Computed values

crystal  system  method  calculated Eg (direct) [eV]
cubic Na3S4Sb  +2% strain along [111], no Poisson relaxation  HSE06@PBE  2.991